Computed values

Task: estimate the r2SCAN result for Bi on the As site in trigonal MoAs (P3m1) (1 in 18).
Answer: density of states within about 0.4 eV of the Fermi level 0.463 states/eV per atom

Task: estimate the HSE06 result for the (111) face of cubic Ni$_{6}$In$_{2}$N (Fm$\bar{3}$m) (13.0 Å film).
Answer: calculated band gap 0.00 eV

Task: estimate the PET-MAD-S 1.6 (machine-learned potential) result for HgAsP (P3m1).
Answer: lowest optical phonon at the zone centre (negative if imaginary) 16.98 cm⁻¹

Task: estimate the PET-OMat-S (machine-learned potential) result for triclinic Sc$_{5}$Fe (P$\bar{1}$).
Answer: shear modulus (Hill average) 28.81 GPa, Young's modulus (Hill average) 73.77 GPa, Poisson's ratio (Hill average) 0.280, longitudinal speed of sound in a polycrystal 5.130 km/s, transverse speed of sound in a polycrystal 2.835 km/s and elastic Debye temperature 337.4 K

Q: What does PBEsol give for Ga on the In site in tetragonal ZrPdIn$_{2}$ (P4/mmm) (1 in 16)?
A: The density of states within about 0.4 eV of the Fermi level is 0.447 states/eV per atom.

Q: What does HSE06+D3(BJ) give for Cl on the O site (site 1 of 3) in orthorhombic V$_{3}$O$_{7}$ (Pmmn) (1 in 28) (remark: doubtful)?
A: The calculated widest gap near the Fermi level is 1.643 eV.

Q: What does r2SCAN give for monoclinic Ir$_{4}$Co$_{8}$NiPt (C2)?
A: The mean distance from Pt to its 12 nearest neighbours is 2.604 Å and the mean distance from Ni to its 12 nearest neighbours is 2.593 Å.

Q: What does AM05 give for trigonal Pd$_{3}$AgCu$_{2}$Au$_{2}$In$_{4}$ (P3m1)?
A: The density of states within about 0.4 eV of the Fermi level is 0.319 states/eV per atom.